[HSE] h-BN in P63/mmc, complex formed by a vacancy on the boron sublattice and a substitutional oxygen impurity at the nitrogen site, at the measured lattice, charge -1, spin 1/2, about C2v symmetry, nucleus: B with 3 N at 1.40 to 1.49 Å, 1.4 Å from the atom with the most spin, mean of 2 alike: nuclear quadrupole coupling constant of ¹¹B = 3.41 MHz, EFG asymmetry (V_xx − V_yy)/V_zz = 0.41, Voronoi atomic spin population ρ = 0.011 electrons, net s-electron spin within the atom's projector augmented-wave sphere = 0.002 electrons, l = 1 component of the spin population in the atom's PAW sphere = 0.003 electrons